Simulation summary

formula & symmetry & case & theory & remark & result \\
\hline
Ca2RuIrSn4 & Amm2 & - & HISS & - & electronic density of states near the Fermi level (within about 0.4 eV) 0.335 states/eV per atom \\
La2PdNi4Sb3 & P-4m2 & neutral nickel on the antimony site (Ni_Sb) (4-fold site), 30-atom cell & r2SCAN meta-GGA & - & electronic density of states near the Fermi level (within about 0.4 eV) 0.797 states/eV per atom \\
TaWSe3Te & P3m1 & - & OFR2 & - & electronic density of states near the Fermi level (within about 0.4 eV) 0.410 states/eV per atom \\
Au12Ag3Zn & P4/mmm & - & DFT-LDA & - & electronic density of states near the Fermi level (within about 0.4 eV) 0.281 states/eV per atom \\
LaZnRhGe2 & I-4m2 & neutral missing germanium atom (v_Ge), 25-atom cell & r²SCAN+SOC & - & electronic density of states near the Fermi level (within about 0.4 eV) 0.542 states/eV per atom \\
FeGe2 & I4/mcm & Ta substituting for Ge, 1 in 16 & r²SCAN+rVV10 & - & electronic density of states near the Fermi level (within about 0.4 eV) 0.414 states/eV per atom; spin polarization near the Fermi level -5.87 %; net spin magnetic moment per cell 12.49 Bohr magnetons; maximum local spin moment 1.984 Bohr magnetons \\
Ti5Se4 & I4/m & P substituting for Se, 1 in 12 & DFT-LDA & - & electronic density of states near the Fermi level (within about 0.4 eV) 0.826 states/eV per atom \\
PtAu3 & C2/m & neutral Au vacancy (site 2 of 3), 32-atom cell & r²SCAN+SOC & - & electronic density of states near the Fermi level (within about 0.4 eV) 0.348 states/eV per atom \\
ZrFeNiSi2 & I-4m2 & neutral missing iron atom (v_Fe), 25-atom cell & DFT (PBEsol) & - & electronic density of states near the Fermi level (within about 0.4 eV) 0.601 states/eV per atom \\
CaLa4Ag5 & P4/mmm & neutral Ca-on-La antisite (site 1 of 2), 40-atom cell & DFT (PBEsol) & - & electronic density of states near the Fermi level (within about 0.4 eV) 0.938 states/eV per atom \\
D011 nickel trialuminide & - & substitutional iron impurity at the aluminum site (Fe_Al) (3-fold site), 1 in 24 & DFT (PBEsol) & - & electronic density of states near the Fermi level (within about 0.4 eV) 0.368 states/eV per atom; spin polarization near the Fermi level -9.81 %; net spin magnetic moment per cell 1.589 Bohr magnetons; maximum local spin moment 1.696 Bohr magnetons \\
Ta3GeN & Cmcm & - & HISS & - & electronic density of states near the Fermi level (within about 0.4 eV) 0.307 states/eV per atom \\
Ti6Pb2O & P-3m1 & - & r2SCAN meta-GGA & - & electronic density of states near the Fermi level (within about 0.4 eV) 0.940 states/eV per atom \\
AlSbSe4 & C2/m & - & r²SCAN+D3(BJ) & - & electronic density of states near the Fermi level (within about 0.4 eV) 0.454 states/eV per atom \\
Mo5Cr3N8 & Pmm2 & neutral C interstitial, 32-atom cell & DFT-LDA & - & electronic density of states near the Fermi level (within about 0.4 eV) 0.516 states/eV per atom \\
TiCr3CuTe8 & R3m & - & r2SCAN meta-GGA & - & electronic density of states near the Fermi level (within about 0.4 eV) 0.362 states/eV per atom; spin polarization near the Fermi level 25.58 %; maximum local spin moment 3.182 Bohr magnetons; energy of mixing ΔE_mix (reference states: Ti4CuTe8 and Cr4CuTe8, both in space group F-43m) -2.830 meV/atom \\
UNi4In & F-43m & - & DFT-LDA & - & electronic density of states near the Fermi level (within about 0.4 eV) 1.827 states/eV per atom \\
cubic perovskite BaMoO3 & Pm-3m & substitutional tellurium impurity at the molybdenum site (Te_Mo), 25% Te & rev-vdW-DF2 & doubtful: the cell's symmetry or starting geometry may have kept it from a lower structure & electronic density of states near the Fermi level (within about 0.4 eV) 0.365 states/eV per atom \\
YIr2Si2 & P4/nmm & - & SCAN & - & electronic density of states near the Fermi level (within about 0.4 eV) 0.438 states/eV per atom \\
W9Sn2Pt16 & C2 & far pair & HSE06 hybrid DFT & - & electronic density of states near the Fermi level (within about 0.4 eV) 0.469 states/eV per atom \\
CoAu3Cu2Sn6 & C2/m & - & r2SCAN meta-GGA & - & electronic density of states near the Fermi level (within about 0.4 eV) 0.383 states/eV per atom \\
TaNb2Rh3 & P4/mmm & neutral Ta vacancy, 24-atom cell & DFT-LDA & - & electronic density of states near the Fermi level (within about 0.4 eV) 0.767 states/eV per atom \\
V5S4 & I4/m & substitutional lithium impurity at the vanadium site (Li_V) (7-fold site), 1 in 15 & DFT (PBEsol) & doubtful: the average over energy may be far from the value at the Fermi level itself, and can even change the other way & electronic density of states near the Fermi level (within about 0.4 eV) 0.580 states/eV per atom \\
Mg4Pd2Sn5 & P2/m & substitutional antimony impurity at the tin site (Sb_Sn) (site 2 of 3), 1 in 15 & SCAN+rVV10 & doubtful & electronic density of states near the Fermi level (within about 0.4 eV) 0.379 states/eV per atom \\
Ru4IrNiAl6 & P4mm & neutral ruthenium on the aluminum site (Ru_Al) (site 2 of 6), 48-atom cell & DFT (PBEsol) & - & electronic density of states near the Fermi level (within about 0.4 eV) 0.533 states/eV per atom; spin polarization near the Fermi level -3.65 %; net spin magnetic moment per cell 1.651 Bohr magnetons; maximum local spin moment 1.062 Bohr magnetons \\
TaNb2WS8 & R3m & substitutional bromine impurity at the sulfur site (Br_S) (site 5 of 8), 1 in 24 & rVV10 & - & electronic density of states near the Fermi level (within about 0.4 eV) 0.522 states/eV per atom \\
beta-tungsten monoboride & - & substitutional titanium impurity at the tungsten site (Ti_W), 1 in 14 & r2SCAN meta-GGA & - & electronic density of states near the Fermi level (within about 0.4 eV) 0.352 states/eV per atom \\
Pd5CuAs & P4/mmm & neutral Pd-on-Cu antisite, 28-atom cell & r²SCAN-L & - & electronic density of states near the Fermi level (within about 0.4 eV) 0.617 states/eV per atom \\
TiAl3-type Pd3In & I4/mmm & Sn substituting for Pd (site 2 of 2), 1 in 24 & BEEF-vdW & - & electronic density of states near the Fermi level (within about 0.4 eV) 0.435 states/eV per atom \\
Hf4ZrS9Te & P3m1 & - & rMS-RPBEl & - & electronic density of states near the Fermi level (within about 0.4 eV) 0.201 states/eV per atom \\
Ca2Cu4Zn3Al & P-4m2 & - & BEEF-vdW & - & electronic density of states near the Fermi level (within about 0.4 eV) 0.451 states/eV per atom \\
Hf4ZrS8Te2 & P3m1 & Se substituting for S (site 2 of 8), 1 in 24 & optB88-vdW & - & electronic density of states near the Fermi level (within about 0.4 eV) 0.237 states/eV per atom \\